compound	system	theory	remark	initial-state oxygen 1s core-electron binding energy minus its mean value in the film without defects [eV]	O 1s binding energy shift without final-state effects, relative to the same atom in the absence of the defect [eV]
a-InGaZnO4 model prepared by cooling at 3 K/ps	O atom (bonded to 1 In, 1 Ga and 2 Zn; 2.91 Å from the defect) at an O vacancy (charge 0; the missing O was bonded to 3 In and 1 Zn; nearest metals In at 1.4 Å, In at 2.0 Å, In at 2.7 Å, Zn at 2.7 Å and Ga at 3.1 Å)	r2SCAN	not checked against measurements; a learned potential made the glass; it may ionize in a larger cell; with the core hole its sign may differ	0.70	0.26